Relaxed structures from a DFT study of Ru on Os's site at the I2 stacking fault on (0001) in Os (P63/mmc)

They can include metastable forms and reference structures, such as a clean host or a free molecule. Learned potentials proposed many of the starting structures, and made any amorphous part.

A guest at one site (Os143Ru), relaxed in r2SCAN:
144
Lattice="8.2144 -4.7426 0 0 9.4852 0 -1.3691 -0.7904 25.9871" pbc="T T T"
Os 6.845 -3.953 2.116
Os 2.737 -1.581 2.116
Os 5.475 -1.581 2.116
Os 1.368 0.79 2.117
Os 4.106 0.79 2.116
Os 6.844 0.79 2.116
Os -0.001 3.161 2.116
Os 2.737 3.161 2.116
Os 5.475 3.161 2.116
Os 1.368 5.532 2.116
Os 4.106 5.532 2.116
Os -0.001 7.904 2.116
Os 4.106 -2.372 4.276
Os 6.845 -2.372 4.277
Os -0.001 -0.001 4.276
Os 2.738 -0.001 4.276
Os 5.475 -0.001 4.276
Os 1.368 2.371 4.276
Os 4.106 2.371 4.277
Os 6.845 2.371 4.276
Os -0.001 4.742 4.276
Os 2.737 4.742 4.276
Os 5.476 4.742 4.276
Os 1.368 7.114 4.277
Os 6.846 -3.953 6.445
Os 2.739 -1.579 6.445
Os 5.477 -1.581 6.446
Os 1.369 0.791 6.445
Os 4.107 0.789 6.445
Os 6.846 0.791 6.445
Os 0.002 3.162 6.445
Os 2.737 3.162 6.445
Os 5.476 3.162 6.446
Os 1.369 5.534 6.446
Os 4.108 5.533 6.445
Os 0 7.906 6.445
Os 4.109 -2.371 8.585
Os 6.849 -2.372 8.587
Os 0.003 0.002 8.586
Os 2.737 0.002 8.586
Os 5.478 0 8.584
Os 1.37 2.37 8.586
Os 4.106 2.37 8.587
Os 6.846 2.371 8.585
Os 0.001 4.744 8.585
Os 2.739 4.744 8.584
Os 5.477 4.743 8.585
Os 1.37 7.118 8.587
Os 6.839 -3.957 10.746
Os 2.737 -1.584 10.746
Os 5.471 -1.583 10.746
Ru 1.364 0.788 10.745
Os 4.105 0.786 10.746
Os 6.841 0.788 10.745
Os -0.004 3.163 10.746
Os 2.733 3.162 10.746
Os 5.473 3.16 10.746
Os 1.365 5.53 10.746
Os 4.103 5.53 10.745
Os -0.007 7.901 10.746
Os 5.481 -3.16 13.001
Os 1.373 -0.79 13.001
Os 4.107 -0.786 12.997
Os 6.85 -0.788 13.001
Os 0.002 1.584 13.001
Os 2.745 1.585 13.002
Os 5.481 1.583 13.001
Os 1.373 3.949 12.997
Os 4.111 3.955 13.001
Os 6.854 3.957 12.997
Os 0.004 6.326 13.001
Os 2.743 6.327 13.001
Os 4.107 -2.372 15.161
Os 6.845 -2.372 15.16
Os -0.001 0 15.161
Os 2.737 0 15.161
Os 5.475 -0.001 15.161
Os 1.368 2.37 15.161
Os 4.106 2.37 15.16
Os 6.844 2.371 15.161
Os 0 4.742 15.161
Os 2.736 4.742 15.161
Os 5.475 4.741 15.161
Os 1.368 7.114 15.16
Os 5.476 -3.162 17.302
Os 1.369 -0.79 17.301
Os 4.107 -0.791 17.301
Os 6.845 -0.791 17.301
Os 0 1.581 17.301
Os 2.738 1.581 17.301
Os 5.476 1.58 17.301
Os 1.369 3.952 17.301
Os 4.107 3.952 17.301
Os 6.845 3.952 17.301
Os 0 6.324 17.302
Os 2.738 6.323 17.301
Os 4.108 -2.371 19.471
Os 6.846 -2.371 19.47
Os 0.001 0.001 19.471
Os 2.739 0 19.471
Os 5.477 0 19.471
Os 1.37 2.372 19.471
Os 4.108 2.372 19.47
Os 6.846 2.372 19.47
Os 0.001 4.743 19.471
Os 2.739 4.743 19.471
Os 5.477 4.743 19.47
Os 1.37 7.114 19.47
Os 5.477 -3.161 21.631
Os 1.37 -0.79 21.631
Os 4.108 -0.79 21.63
Os 6.846 -0.79 21.631
Os 0.001 1.581 21.631
Os 2.739 1.581 21.631
Os 5.477 1.581 21.631
Os 1.37 3.953 21.63
Os 4.108 3.953 21.631
Os 6.846 3.953 21.63
Os 0.001 6.324 21.631
Os 2.739 6.324 21.631
Os 4.107 -2.371 23.787
Os 6.846 -2.371 23.786
Os 0 0 23.787
Os 2.738 0 23.786
Os 5.476 0 23.786
Os 1.369 2.371 23.786
Os 4.107 2.371 23.786
Os 6.845 2.371 23.786
Os 0 4.743 23.787
Os 2.738 4.743 23.786
Os 5.476 4.743 23.786
Os 1.369 7.114 23.786
Os 5.476 -3.162 25.948
Os 1.369 -0.79 25.947
Os 4.107 -0.791 25.947
Os 6.845 -0.79 25.948
Os 0 1.581 25.947
Os 2.738 1.581 25.948
Os 5.476 1.581 25.947
Os 1.369 3.952 25.947
Os 4.107 3.952 25.947
Os 6.845 3.952 25.947
Os 0 6.323 25.948
Os 2.738 6.323 25.948

A guest at one site (Os143Ru), relaxed in r2SCAN:
144
Lattice="8.2144 -4.7426 0 0 9.4852 0 -1.3691 -0.7904 25.9871" pbc="T T T"
Os 6.844 -3.953 2.116
Os 2.737 -1.581 2.117
Os 5.475 -1.582 2.117
Os 1.368 0.79 2.116
Os 4.106 0.79 2.117
Os 6.844 0.79 2.116
Os -0.001 3.161 2.117
Os 2.737 3.161 2.117
Os 5.475 3.161 2.117
Os 1.368 5.533 2.117
Os 4.106 5.533 2.116
Os -0.001 7.903 2.116
Os 4.106 -2.372 4.278
Os 6.844 -2.373 4.277
Os -0.001 0 4.275
Os 2.737 0.001 4.277
Os 5.475 -0.001 4.277
Os 1.369 2.37 4.277
Os 4.107 2.371 4.278
Os 6.846 2.371 4.277
Os -0.001 4.742 4.278
Os 2.737 4.742 4.277
Os 5.476 4.743 4.277
Os 1.367 7.113 4.277
Os 6.848 -3.954 6.443
Os 2.736 -1.579 6.447
Os 5.476 -1.58 6.445
Os 1.367 0.789 6.443
Os 4.108 0.791 6.445
Os 6.845 0.79 6.445
Os 0 3.159 6.447
Os 2.739 3.163 6.445
Os 5.479 3.163 6.447
Os 1.37 5.532 6.445
Os 4.107 5.533 6.445
Os 0 7.907 6.443
Os 4.108 -2.371 8.585
Os 6.845 -2.374 8.584
Ru 0.001 0.001 8.584
Os 2.737 0.003 8.584
Os 5.477 0.001 8.585
Os 1.371 2.369 8.584
Os 4.108 2.372 8.585
Os 6.85 2.372 8.584
Os 0.001 4.743 8.585
Os 2.739 4.743 8.585
Os 5.479 4.746 8.584
Os 1.367 7.115 8.584
Os 6.841 -3.954 10.748
Os 2.731 -1.582 10.741
Os 5.472 -1.584 10.746
Os 1.365 0.788 10.748
Os 4.103 0.788 10.746
Os 6.841 0.788 10.746
Os -0.004 3.156 10.741
Os 2.734 3.159 10.746
Os 5.474 3.161 10.741
Os 1.364 5.531 10.746
Os 4.103 5.531 10.746
Os -0.004 7.902 10.748
Os 5.483 -3.161 12.997
Os 1.373 -0.788 13.001
Os 4.112 -0.788 13
Os 6.85 -0.787 13
Os 0.004 1.583 13.001
Os 2.74 1.582 12.998
Os 5.48 1.583 12.999
Os 1.373 3.956 13
Os 4.111 3.954 12.999
Os 6.85 3.955 13.001
Os 0.004 6.329 12.997
Os 2.744 6.325 13
Os 4.106 -2.372 15.162
Os 6.844 -2.372 15.161
Os -0.001 -0.001 15.162
Os 2.737 -0.001 15.161
Os 5.475 -0.001 15.16
Os 1.368 2.371 15.161
Os 4.106 2.371 15.162
Os 6.844 2.371 15.161
Os -0.001 4.742 15.162
Os 2.737 4.742 15.16
Os 5.475 4.742 15.161
Os 1.368 7.113 15.161
Os 5.476 -3.162 17.301
Os 1.369 -0.791 17.302
Os 4.107 -0.791 17.302
Os 6.845 -0.791 17.302
Os 0 1.581 17.302
Os 2.738 1.581 17.301
Os 5.476 1.581 17.301
Os 1.369 3.952 17.302
Os 4.107 3.952 17.301
Os 6.845 3.952 17.302
Os 0 6.323 17.301
Os 2.738 6.323 17.302
Os 4.108 -2.371 19.471
Os 6.846 -2.371 19.471
Os 0.001 0 19.47
Os 2.739 0 19.471
Os 5.477 0.001 19.47
Os 1.37 2.372 19.471
Os 4.108 2.372 19.471
Os 6.846 2.372 19.47
Os 0.001 4.743 19.471
Os 2.739 4.743 19.47
Os 5.477 4.743 19.47
Os 1.37 7.114 19.471
Os 5.477 -3.161 21.631
Os 1.37 -0.79 21.631
Os 4.108 -0.79 21.631
Os 6.846 -0.79 21.631
Os 0.001 1.581 21.631
Os 2.739 1.581 21.631
Os 5.477 1.581 21.631
Os 1.37 3.953 21.631
Os 4.108 3.953 21.631
Os 6.846 3.953 21.632
Os 0.001 6.324 21.631
Os 2.739 6.324 21.631
Os 4.107 -2.371 23.787
Os 6.845 -2.371 23.787
Os 0 0 23.787
Os 2.738 0 23.787
Os 5.476 0 23.787
Os 1.369 2.371 23.787
Os 4.107 2.371 23.787
Os 6.845 2.371 23.787
Os 0 4.743 23.787
Os 2.738 4.743 23.787
Os 5.476 4.743 23.787
Os 1.369 7.114 23.787
Os 5.476 -3.162 25.947
Os 1.369 -0.79 25.947
Os 4.107 -0.79 25.948
Os 6.845 -0.791 25.948
Os 0 1.581 25.947
Os 2.738 1.581 25.948
Os 5.476 1.581 25.947
Os 1.369 3.952 25.948
Os 4.107 3.952 25.947
Os 6.845 3.952 25.948
Os 0 6.323 25.947
Os 2.738 6.323 25.948

A guest at one site (Os143Ru), relaxed in r2SCAN:
144
Lattice="8.2144 -4.7426 0 0 9.4852 0 -1.3691 -0.7904 25.9871" pbc="T T T"
Os 6.845 -3.954 2.117
Os 2.738 -1.58 2.117
Os 5.476 -1.582 2.117
Os 1.368 0.79 2.115
Os 4.106 0.789 2.117
Os 6.845 0.79 2.116
Os 0 3.161 2.117
Os 2.736 3.161 2.117
Os 5.475 3.161 2.117
Os 1.368 5.533 2.117
Os 4.107 5.533 2.116
Os -0.001 7.905 2.117
Os 4.107 -2.372 4.276
Os 6.847 -2.373 4.279
Os 0.002 0.001 4.274
Os 2.735 0.001 4.274
Os 5.477 0 4.276
Os 1.369 2.368 4.274
Os 4.104 2.37 4.279
Os 6.844 2.37 4.276
Os -0.001 4.743 4.276
Os 2.738 4.743 4.276
Os 5.475 4.742 4.276
Os 1.369 7.117 4.279
Os 6.847 -3.955 6.445
Os 2.741 -1.578 6.445
Os 5.477 -1.58 6.445
Ru 1.37 0.791 6.445
Os 4.107 0.788 6.445
Os 6.846 0.791 6.444
Os 0.004 3.163 6.445
Os 2.735 3.163 6.445
Os 5.477 3.162 6.445
Os 1.37 5.533 6.445
Os 4.108 5.533 6.444
Os -0.001 7.907 6.445
Os 4.109 -2.371 8.584
Os 6.849 -2.372 8.581
Os 0.005 0.003 8.585
Os 2.736 0.003 8.586
Os 5.479 0 8.584
Os 1.37 2.368 8.586
Os 4.106 2.371 8.581
Os 6.846 2.371 8.584
Os 0.001 4.745 8.584
Os 2.74 4.745 8.584
Os 5.476 4.743 8.584
Os 1.37 7.117 8.581
Os 6.842 -3.956 10.743
Os 2.735 -1.582 10.744
Os 5.472 -1.583 10.745
Os 1.365 0.788 10.749
Os 4.102 0.787 10.743
Os 6.841 0.788 10.745
Os -0.002 3.159 10.744
Os 2.732 3.159 10.743
Os 5.472 3.159 10.745
Os 1.365 5.53 10.745
Os 4.103 5.531 10.745
Os -0.005 7.904 10.743
Os 5.481 -3.159 13
Os 1.373 -0.789 13
Os 4.111 -0.788 13
Os 6.849 -0.788 13
Os 0.003 1.584 13
Os 2.743 1.584 13
Os 5.48 1.584 13
Os 1.373 3.954 13
Os 4.112 3.954 13
Os 6.849 3.954 12.999
Os 0.005 6.326 13
Os 2.742 6.326 13
Os 4.106 -2.372 15.161
Os 6.844 -2.372 15.162
Os -0.001 -0.001 15.162
Os 2.737 -0.001 15.161
Os 5.475 -0.001 15.162
Os 1.368 2.371 15.161
Os 4.106 2.371 15.162
Os 6.844 2.371 15.161
Os -0.001 4.742 15.161
Os 2.737 4.742 15.162
Os 5.475 4.742 15.161
Os 1.368 7.113 15.162
Os 5.476 -3.162 17.302
Os 1.368 -0.791 17.302
Os 4.106 -0.791 17.302
Os 6.845 -0.791 17.302
Os -0.001 1.58 17.302
Os 2.737 1.58 17.302
Os 5.476 1.58 17.302
Os 1.368 3.952 17.302
Os 4.106 3.952 17.302
Os 6.845 3.952 17.302
Os -0.001 6.323 17.302
Os 2.737 6.323 17.302
Os 4.108 -2.371 19.471
Os 6.846 -2.371 19.471
Os 0 0 19.472
Os 2.739 0 19.471
Os 5.477 0 19.471
Os 1.369 2.372 19.471
Os 4.108 2.372 19.471
Os 6.846 2.372 19.471
Os 0 4.743 19.471
Os 2.739 4.743 19.471
Os 5.477 4.743 19.471
Os 1.37 7.114 19.471
Os 5.477 -3.161 21.631
Os 1.37 -0.79 21.631
Os 4.108 -0.79 21.631
Os 6.846 -0.79 21.631
Os 0.001 1.581 21.631
Os 2.739 1.581 21.631
Os 5.477 1.581 21.631
Os 1.37 3.953 21.631
Os 4.108 3.953 21.631
Os 6.846 3.953 21.631
Os 0.001 6.324 21.631
Os 2.739 6.324 21.631
Os 4.107 -2.371 23.787
Os 6.846 -2.371 23.787
Os 0 0 23.787
Os 2.738 0 23.787
Os 5.476 0 23.787
Os 1.369 2.371 23.787
Os 4.107 2.371 23.787
Os 6.845 2.371 23.787
Os 0 4.743 23.787
Os 2.738 4.743 23.787
Os 5.476 4.742 23.787
Os 1.369 7.114 23.787
Os 5.477 -3.162 25.948
Os 1.369 -0.791 25.947
Os 4.107 -0.791 25.948
Os 6.846 -0.79 25.948
Os 0 1.581 25.947
Os 2.738 1.581 25.948
Os 5.476 1.581 25.948
Os 1.369 3.952 25.948
Os 4.107 3.952 25.948
Os 6.845 3.952 25.947
Os 0 6.324 25.948
Os 2.738 6.324 25.948

A guest at one site (Os143Ru), relaxed in r2SCAN:
144
Lattice="8.2144 -4.7426 0 0 9.4852 0 -1.3691 -0.7904 25.9871" pbc="T T T"
Os 6.846 -3.955 2.116
Os 2.739 -1.578 2.115
Os 5.475 -1.581 2.116
Ru 1.368 0.79 2.116
Os 4.105 0.787 2.116
Os 6.845 0.79 2.116
Os 0.003 3.161 2.115
Os 2.734 3.161 2.116
Os 5.476 3.161 2.115
Os 1.368 5.532 2.116
Os 4.106 5.533 2.116
Os -0.002 7.907 2.116
Os 4.107 -2.372 4.275
Os 6.847 -2.373 4.272
Os 0.002 0.001 4.277
Os 2.736 0.001 4.278
Os 5.477 0 4.275
Os 1.369 2.369 4.278
Os 4.104 2.37 4.272
Os 6.844 2.37 4.275
Os -0.001 4.743 4.275
Os 2.738 4.743 4.275
Os 5.475 4.742 4.275
Os 1.369 7.116 4.272
Os 6.846 -3.953 6.443
Os 2.739 -1.58 6.443
Os 5.477 -1.581 6.442
Os 1.37 0.791 6.445
Os 4.107 0.79 6.443
Os 6.846 0.791 6.443
Os 0.002 3.162 6.443
Os 2.738 3.162 6.443
Os 5.476 3.162 6.443
Os 1.37 5.534 6.442
Os 4.108 5.533 6.443
Os 0 7.905 6.443
Os 4.109 -2.371 8.583
Os 6.847 -2.371 8.583
Os 0.001 0.001 8.584
Os 2.74 0.001 8.584
Os 5.478 0.001 8.583
Os 1.37 2.372 8.584
Os 4.108 2.372 8.583
Os 6.847 2.372 8.583
Os 0.001 4.743 8.583
Os 2.739 4.743 8.583
Os 5.478 4.743 8.583
Os 1.37 7.115 8.583
Os 6.841 -3.955 10.746
Os 2.734 -1.583 10.746
Os 5.472 -1.583 10.745
Os 1.365 0.788 10.746
Os 4.103 0.788 10.746
Os 6.841 0.788 10.745
Os -0.004 3.16 10.746
Os 2.734 3.16 10.746
Os 5.472 3.159 10.745
Os 1.365 5.531 10.745
Os 4.103 5.531 10.745
Os -0.004 7.902 10.746
Os 5.48 -3.16 13
Os 1.373 -0.788 13
Os 4.111 -0.788 13
Os 6.85 -0.788 13
Os 0.004 1.583 13
Os 2.742 1.583 13
Os 5.48 1.583 13
Os 1.373 3.954 13
Os 4.111 3.955 13
Os 6.849 3.954 13
Os 0.004 6.326 13
Os 2.742 6.326 13
Os 4.106 -2.372 15.162
Os 6.844 -2.372 15.162
Os -0.001 -0.001 15.163
Os 2.737 -0.001 15.162
Os 5.475 -0.001 15.162
Os 1.368 2.371 15.162
Os 4.106 2.371 15.162
Os 6.844 2.371 15.162
Os -0.001 4.742 15.162
Os 2.737 4.742 15.162
Os 5.475 4.742 15.162
Os 1.368 7.113 15.162
Os 5.475 -3.162 17.303
Os 1.369 -0.791 17.302
Os 4.107 -0.791 17.302
Os 6.845 -0.791 17.303
Os -0.001 1.581 17.302
Os 2.738 1.581 17.303
Os 5.476 1.58 17.303
Os 1.368 3.952 17.302
Os 4.107 3.952 17.303
Os 6.845 3.952 17.302
Os -0.001 6.323 17.303
Os 2.738 6.323 17.303
Os 4.108 -2.371 19.472
Os 6.846 -2.371 19.471
Os 0 0 19.472
Os 2.739 0 19.471
Os 5.477 0 19.472
Os 1.369 2.372 19.471
Os 4.108 2.372 19.472
Os 6.846 2.372 19.471
Os 0.001 4.743 19.472
Os 2.739 4.743 19.472
Os 5.477 4.743 19.471
Os 1.37 7.114 19.471
Os 5.477 -3.161 21.632
Os 1.37 -0.79 21.631
Os 4.108 -0.79 21.632
Os 6.846 -0.79 21.632
Os 0.001 1.582 21.631
Os 2.739 1.581 21.632
Os 5.477 1.581 21.632
Os 1.37 3.953 21.632
Os 4.108 3.953 21.632
Os 6.846 3.952 21.631
Os 0.001 6.324 21.632
Os 2.739 6.324 21.632
Os 4.108 -2.372 23.788
Os 6.846 -2.371 23.788
Os 0 0 23.786
Os 2.738 -0.001 23.788
Os 5.476 0 23.788
Os 1.368 2.372 23.788
Os 4.107 2.371 23.788
Os 6.845 2.372 23.788
Os 0 4.743 23.788
Os 2.738 4.743 23.788
Os 5.477 4.741 23.788
Os 1.37 7.115 23.788
Os -1.367 -0.789 25.945
Os 1.367 -0.789 25.945
Os 4.108 -0.791 25.948
Os 6.845 -0.79 25.948
Os 0 1.578 25.945
Os 5.476 1.58 25.948
Os 1.369 3.953 25.948
Os 4.106 3.952 25.948
Os 2.739 6.323 25.948
Os 5.479 -3.163 25.95
Os 2.736 1.579 25.95
Os 0 6.326 25.95

A guest at one site (Os143Ru), relaxed in r2SCAN:
144
Lattice="8.2144 -4.7426 0 0 9.4852 0 -1.3691 -0.7904 25.9871" pbc="T T T"
Os 6.847 -3.954 2.117
Os 2.735 -1.58 2.112
Os 5.475 -1.581 2.115
Os 1.366 0.789 2.117
Os 4.108 0.79 2.115
Os 6.844 0.789 2.115
Os -0.001 3.159 2.112
Os 2.738 3.162 2.115
Os 5.478 3.163 2.112
Os 1.369 5.532 2.115
Os 4.105 5.533 2.115
Os -0.001 7.907 2.117
Os 4.106 -2.371 4.274
Os 6.844 -2.373 4.274
Os 0 0 4.276
Os 2.737 0.001 4.274
Os 5.476 0 4.275
Os 1.369 2.37 4.274
Os 4.107 2.371 4.274
Os 6.846 2.371 4.274
Os -0.001 4.742 4.274
Os 2.738 4.742 4.275
Os 5.476 4.743 4.274
Os 1.367 7.113 4.274
Os 6.846 -3.952 6.444
Os 2.739 -1.581 6.443
Os 5.477 -1.581 6.443
Os 1.37 0.791 6.444
Os 4.108 0.791 6.443
Os 6.846 0.791 6.443
Os 0.001 3.162 6.443
Os 2.739 3.162 6.443
Os 5.477 3.162 6.443
Os 1.37 5.533 6.443
Os 4.108 5.533 6.443
Os 0.001 7.904 6.444
Os 4.108 -2.371 8.584
Os 6.846 -2.371 8.584
Os 0.001 0.001 8.584
Os 2.739 0.001 8.584
Os 5.478 0.001 8.584
Os 1.37 2.372 8.584
Os 4.108 2.372 8.584
Os 6.847 2.372 8.584
Os 0.001 4.743 8.584
Os 2.739 4.743 8.584
Os 5.478 4.744 8.584
Os 1.37 7.115 8.584
Os 6.841 -3.955 10.746
Os 2.734 -1.583 10.745
Os 5.472 -1.583 10.746
Os 1.365 0.788 10.746
Os 4.103 0.788 10.746
Os 6.841 0.788 10.746
Os -0.004 3.159 10.745
Os 2.734 3.159 10.746
Os 5.472 3.159 10.745
Os 1.365 5.531 10.746
Os 4.103 5.531 10.746
Os -0.004 7.902 10.746
Os 5.48 -3.16 13.001
Os 1.373 -0.788 13.001
Os 4.111 -0.788 13
Os 6.849 -0.788 13.001
Os 0.004 1.583 13.001
Os 2.742 1.583 13.001
Os 5.481 1.583 13.001
Os 1.373 3.955 13
Os 4.111 3.955 13.001
Os 6.85 3.955 13.001
Os 0.004 6.326 13.001
Os 2.742 6.326 13.001
Os 4.106 -2.372 15.163
Os 6.844 -2.372 15.163
Os -0.001 -0.001 15.162
Os 2.737 -0.001 15.162
Os 5.475 -0.001 15.162
Os 1.368 2.371 15.162
Os 4.106 2.371 15.163
Os 6.844 2.37 15.162
Os -0.001 4.742 15.163
Os 2.737 4.742 15.162
Os 5.475 4.742 15.162
Os 1.368 7.113 15.163
Os 5.476 -3.162 17.302
Os 1.368 -0.791 17.302
Os 4.107 -0.791 17.303
Os 6.845 -0.791 17.303
Os -0.001 1.58 17.302
Os 2.738 1.581 17.303
Os 5.476 1.58 17.302
Os 1.368 3.952 17.303
Os 4.107 3.952 17.302
Os 6.845 3.952 17.303
Os -0.001 6.323 17.302
Os 2.737 6.323 17.303
Os 4.108 -2.371 19.472
Os 6.846 -2.371 19.472
Os 0.001 0 19.471
Os 2.739 0 19.472
Os 5.477 0 19.472
Os 1.37 2.371 19.472
Os 4.108 2.372 19.472
Os 6.846 2.371 19.471
Os 0 4.743 19.472
Os 2.739 4.743 19.472
Os 5.477 4.743 19.471
Os 1.369 7.114 19.472
Os 5.476 -3.162 21.632
Os 1.369 -0.789 21.632
Os 4.108 -0.79 21.632
Os 6.846 -0.791 21.633
Os 0.001 1.58 21.632
Os 2.739 1.582 21.633
Os 5.478 1.581 21.632
Os 1.37 3.953 21.632
Os 4.108 3.954 21.632
Os 6.846 3.953 21.63
Os 0 6.324 21.632
Os 2.738 6.324 21.633
Os 4.107 -2.371 23.787
Os 6.845 -2.374 23.79
Os -0.002 -0.001 23.785
Os 2.739 0 23.787
Os 5.476 -0.001 23.787
Os 1.37 2.372 23.787
Os 4.11 2.373 23.79
Os 6.845 2.374 23.785
Os 0 4.742 23.787
Os 2.737 4.743 23.787
Os 5.479 4.741 23.785
Os 1.367 7.115 23.79
Os 5.474 -3.164 25.947
Os 1.368 -0.787 25.947
Os 4.107 -0.79 25.947
Os 6.845 -0.79 25.947
Os 0.002 1.578 25.947
Os 2.738 1.581 25.947
Os 5.48 1.581 25.947
Os 1.369 3.952 25.947
Os 4.109 3.955 25.947
Ru 6.845 3.952 25.947
Os -0.003 6.323 25.947
Os 2.738 6.323 25.947
